DFT-r2SCAN run on thallium pertechnetate (I4₁/a, #88) finished: crystallographic density D_x = 5.66 g/cm³, energy above the convex hull of competing phases = -123 meV atom⁻¹, cohesive energy of the solid = 4.75 eV atom⁻¹
r2SCAN+rVV10 run on Tl4OCl2 (P4/mmm) finished: mean atomic volume = 29.8 Å³ per atom